Calculated properties

Calculations on W-for-Al substitution at the coincidence-site-lattice interface of θ-CuAl2(001) (Al-terminated) and α-quartz SiO2(0001) (O-terminated) (most open Al site substituted (one solute per 1.08 nm²), 3:5 commensurate cells, misorientation 15°, SiO2 strains 3.5% and -0.4%) with r²SCAN (remark: not checked against measurements; an idealized interface, with no sites tried inside the SiO2; the partner has distorted) yield a segregation energy relative to a substitutional site in bulk CuAl2 (negative = favorable segregation) of 0.55 eV.

With GGA-PBEsol, we obtain for Si substituting for Cu at the metastable form of the coincidence interface of Al-terminated θ-CuAl2(001) with N-terminated WC-type TaN(0001) (one solute atom per 1.08 nm², matched at 3:15 surface cells, rotated by 15°, TaN strained by 0.1% and -3.7%) (remark: not checked against measurements; an idealized interface, with no sites tried inside the TaN; the clean interface may be only metastable; a lower structure may exist) an impurity segregation energy at the most favourable site with respect to a substitutional lattice site in bulk CuAl2 (negative = exothermic) of -0.46 eV.

Calculations on P substituting for Cu at the coincidence interface of Al-terminated θ-CuAl2(001) with Ti(0001) (1.08 nm² of interface per solute atom, supercell with 3:15 surface cells, rotation angle 15°, in-plane strains in Ti of 0.1% and -3.6%) with r²SCAN (remark: not checked against measurements; an idealized interface, with no sites tried inside the Ti; the partner has distorted; the host has moments that may be an artifact; the interface was relaxed in a higher electronic state; the solute relaxes over 1 Å off that site) yield an impurity segregation energy at the most favourable site with respect to a substitutional lattice site in bulk CuAl2 (negative = exothermic) of -2.03 eV.

Calculations on Pd_Al at the (211) twin boundary in θ-CuAl2 (replacing the most tightly squeezed aluminum atom, one solute atom for every 0.74 nm²) with r²SCAN (remark: not checked against measurements) yield a segregation energy relative to a substitutional site in bulk CuAl2 (negative = favorable segregation) of -0.59 eV.

With r²SCAN+rVV10, we obtain for Mn substituting for Al at the coincidence interface of Al-terminated θ-CuAl2(001) with two sheets of graphene (most open Al site substituted, 1 solute/1.08 nm², supercell of 3:20 surface cells, relative rotation 15°, strain in graphene 3.5% and -0.4%) (remark: not checked against measurements; an idealized interface, with no sites tried inside the graphene) a segregation energy relative to a substitutional site in bulk CuAl2 (negative = favorable segregation) of 0.14 eV.